DFT results

ordered GaSe₀.₅S₀.₅ (P3̄m1, trigonal), ultrathin sheet, 4-layer / PBEsol+D3(BJ) / VBM depth below vacuum 5.5 eV
NbWS₃Se (P3m1, trigonal) / optB86b-vdW (remark: doubtful) / N(E) within ~0.4 eV of EF 0.389 states/eV per atom
RuCoNiGe₆ (P3m1, trigonal), As replacing Ge (As_Ge) (next to 1 Co, 6 Ge and 3 Ru), 1 of 24 replaced / optB88-vdW (remark: doubtful: it includes the strain energy of another functional's geometry) / substitution energy 0.0 eV
YSc5N6 (C2/m) / PET-OMAD-S (machine-learned potential) / minimum optical phonon frequency ω_min at the Γ point (imaginary modes negative) 190.9 1/cm
Mo₃InTe₃ (P6₃/m, hexagonal), Se replacing Te (Se_Te), 16.7% Se-doped / PBEsol0 / calculated energy separation between the highest filled and lowest empty states 0.000 eV
ordered In₀.₈Al₀.₂P₀.₄As₀.₆ (112̄0) surface (R3m, rhombohedral), 4.2 Å slab / PBE+D3(BJ) / VBM depth below vacuum 5.2 eV
Co₂PtSi₆ (P3̄m1, trigonal) / DFT-PBEsol / average volume per atom 14 A^3/atom
rocksalt ScSb (001) surface, 5.9 Å slab / RPBE (remark: doubtful) / work function φ 4.1 eV
RuIrGe₂ (010) surface (Pmn2₁, orthorhombic), 5.9 Å slab / DFT-PBE / work function φ 5.0 eV
Co₂ZnGe (110) surface (Fm3̄m, cubic), 6.0 Å slab / DFT-PBEsol / surface energy per unit area 1.7 J/m2
ordered Hf₀.₅Zr₀.₂₅Ti₀.₂₅N (010) surface (C2/m, monoclinic), 6.3 Å slab / DFT-PBEsol / work function φ 3.3 eV
TlYS2 (R-3m), (11-20) surface, 7.9 Å film / DFT-PBEsol / calculated lowest direct band-gap energy E_dir 2.158 eV